Q: What does GGA-PBE give for a 2D sheet of tin(II) sulfide?
A: The orientationally averaged effective hole mass (harmonic average) is 0.246 m₀ and the average in-plane Young's modulus Y2D is 24.79 N/m.

Task: estimate the HSE06@PBE result for BeCd2HgTe4 (space group Pm).
Answer: calculated band gap 1.27 eV